Calculated properties

With SG4, we obtain for K$_3$GaH$_6$ (Fm-3m) a volume of 15.2 Å³ per atom.
With PBEsol, we obtain for ScPt4Al3 (R-3m) a volume of 15.4 Å³ per atom.
With SevenNet-l3i5+D3(BJ) (machine-learned potential), we obtain for BaMgAsF (P4/nmm) a volume of 22.9 Å³ per atom.
Calculations on Rb$_3$LuSc$_2$Po$_6$ (C2/m) with PBEsol (remark: doubtful: it relaxed to a cell whose proportions differ from the given one's by over 8%) yield a volume of 36.1 Å³ per atom.
With PET-MAD-S 1.6 (machine-learned potential), we obtain for ScRu$_2$Bi (Fm-3m) a volume of 17.0 Å³ per atom.
Calculations on K$_3$WS$_4$ (I-43m) with r²SCAN yield a volume of 28.5 Å³ per atom.
With r²SCAN, we obtain for VCr$_2$Pd (Ama2) (remark: doubtful: the cells may be in different spin or electronic states, so their differences needn't come from the stated change) a volume of 13.5 Å³ per atom.
Calculations on In$_2$Al$_2$AsSb$_3$ (P3m1) with MACE-MPA-0 (machine-learned potential) yield a volume of 31.3 Å³ per atom.
With PET-OMat-S+D3(BJ) (machine-learned potential), we obtain for Mg2ZnS2Se (I4mm) a volume of 17.7 Å³ per atom.
Calculations on Mg$_4$Rh$_2$PtAu (R-3m) with PBEsol yield a volume of 15.2 Å³ per atom.
With PBEsol, we obtain for Sc3Hf2N4 (C2/m) a volume of 12.7 Å³ per atom.
Calculations on Nb$_6$WPt (I4/mmm) with PBEsol yield a volume of 16.9 Å³ per atom.
Calculations on ScIn$_2$AlN$_4$ (R3m) with r2SCAN+D3(BJ)-ATM yield a volume of 11.1 Å³ per atom.
With r²SCAN, we obtain for BaRh$_2$Cd (Pmmn) a volume of 25.5 Å³ per atom.
Calculations on AuPO$_4$ (C2/c) with r²SCAN yield a volume of 14.1 Å³ per atom.
Calculations on Nb$_6$Mo$_5$Ge (Immm) with PET-OMat-S (machine-learned potential) yield a volume of 16.9 Å³ per atom.